Computed values

Within DFT (PBEsol), Cr3AlB4 (Pmmm, no. 47) is found to have an energy of formation of -0.5 eV per atom.